{"formula": "MgScPd4Ga2(10-10) surface", "sg": "R-3m", "case": "5.1 Å film", "xc": "optPBE-vdW", "mean density of states in a window of roughly ±0.2 eV centred on EF [states/eV per atom]": 0.495}
{"formula": "LaNiSiN(100) surface", "sg": "P4/nmm", "case": "9.5 Å film", "xc": "r2SCAN+rVV10", "mean density of states in a window of roughly ±0.2 eV centred on EF [states/eV per atom]": 0.502}